{"formula": "MgZnF₄", "sg": "I4₁md", "xc": "HSE06@PBE", "theoretical energy band gap [eV]": 7.26}
{"formula": "nickel nitride (Ni₃N)", "sg": "P6₃22", "case": "V_Ni× defect, supercell size: 24 atoms", "xc": "PBEsol", "N(E) within ~0.4 eV of EF [states/eV per atom]": 0.710}
{"formula": "Al₄As₃P", "sg": "P4̄3m", "case": "Pb_Al defect, site fraction 1/16", "xc": "PBEsol", "remark": "doubtful: it includes the strain energy of another functional's geometry", "substitution energy [eV]": 2.12}
{"formula": "PdCd₃", "sg": "Pm3̄m", "case": "(111) surface, thickness t = 4.8 Å", "xc": "MACE-MPA-0 (machine-learned potential)", "γ_surf [J m-2]": 0.52}